| Compound | Symmetry | Theory | d_avg (Pt site to first-shell neighbours) [angstrom] |
|---|---|---|---|
| monoclinic ZrPt3Ge4 | Pm, No. 6 | r²SCAN | 2.782 |